DFT results

Zr2V3Al (R-3m)
functional: DFT-PBEsol
calculated band gap: 0.0 eV